{"formula": "trigonal GaY₂BN₄", "sg": "P3m1", "case": "at 3 GPa", "xc": "DFT (PBE)", "length of lattice vector a [angstrom]": 3.456, "c lattice constant [angstrom]": 10.54, "mass per unit volume [g cm⁻³]": 4.788, "average distance from each atom to its closest neighbor [angstrom]": 1.886, "mean B-site bond distance (CN = 4) [angstrom]": 1.888}